Simulation summary

formula; symmetry; system; method; remark; result; experiment
Sn4Si3Ge; P3m1; -; PBEsol; -; E_f 0.09 eV atom⁻¹; -
CoFeMnNi; #156; -; PET-OMat-S (machine-learned potential); -; E_f 0.03 eV atom⁻¹; -
Al8As5Sb3; #1; Sn at the Sb position (SnSb) (site 3 of 3), on 1 of 6 sublattice sites; SevenNet-l3i5 (machine-learned potential); -; energy of substitution 0.68 eV; -
Al4As7Ga3InSb; #1; -; PET-OMAD-S (machine-learned potential); -; K0 61 GPa; -
HSe2V; #160; 2D slab, 3 monolayers; rVV10; -; electron affinity (EA) 4.61 eV; -
Al5Ti2Zr; #12; neutral Al antisite on the Ti site (AlTi), 32-site supercell, all Δμ = 0 relative to the elemental phases; r2SCAN+SOC; doubtful: it includes the strain energy of another functional's geometry; energy of formation 0.40 eV; -
BaGeTe3; P-1; -; PET-OMAD-S (machine-learned potential); -; volume 35.7 Å³/atom; -
In2GaPSb2; I-4m2; (100) surface, 8.7 Å film; PBEsol; -; electron affinity (EA) 4.04 eV; -
MoTe2; #187; 2D slab, 1L; rVV10; -; ionization potential 5.03 eV; MoTe2 (P63/mmc): ionisation energy = 4.9 eV ((0001) face, photoemission)
Al5PAsSb3; Imm2; -; HSE06; -; computed Eg^dir 1.565 eV; -
Al3Pd4Zr(10-10) surface; #166; film 5.0 angstroms in thickness; PBEsol; -; "average nearest-neighbor distance ⟨dNN⟩ 2.541 Å; film thickness measured between the outermost atomic centers 3.610 Å; closest atom–atom distance 2.493 Å"; -
C3NS3Sc8; #166; neutral C antisite on the S site (CS), 30-site supercell, all Δμ = 0 relative to the elemental phases; LDA; doubtful: it includes the strain energy of another functional's geometry; energy of formation 4.88 eV; -